Calculated properties

optPBE-vdW gives Mo4InGeC2 [P-6m2] a calculated band-gap energy of 0.00 eV.